First-principles data

Q: What does hybrid DFT (HSE06) give for Mo substituting for Ta (Mo_Ta) in SbTaO4 (Pnna) (1 out of 8) (remark: doubtful: it includes the strain energy of another functional's geometry)?
A: The substitution energy E_sub is 4.0 eV.

Q: What does DFT (PBEsol) give for a neutral Sb vacancy defect (Vac_Sb) in a sheet of Sb2Te5 (periodic cell with 35 atoms)?
A: The thickness excluding van der Waals radii is 4.442 Å, the average outward displacement of the defect's nearest neighbors is -0.854 Å and the max. displacement of host atoms is 2.356 Å.

Q: What does r²SCAN+D4 give for the AuAgK2S2 (010) surface (C2/m) (12.6 Å thick)?
A: The valence band maximum below the vacuum level is 4.8 eV.

Q: What does PET-OMAD-S (machine-learned potential) give for a neutral Ti vacancy defect (Vac_Ti) (8-fold site) in Pt3Ti5 (P6_3/mcm) (32-atom cell, Ti-rich growth conditions)?
A: The ΔEf is 1.7 eV.